Crystal; Symmetry; Method; E_form [eV/atom]
Hf6MoPt; I4/mmm; r2SCAN meta-GGA; -0.3